Computed values

With r2SCAN + one-dimensional multiphonon theory with HSE06 coupling, we obtain for Rh on Hf's site in monoclinic HfO2 [P21/c] (net spin 0 μB at charge -1 and 1 μB at charge -2) (remark: the carrier changes its orbital on the way; from an extrapolated curve; such values missed their lab check badly, and real capture can be far faster) a direct multiphonon capture cross-section at 300 K (electron capture at charge -1) of 3.9e-17 cm².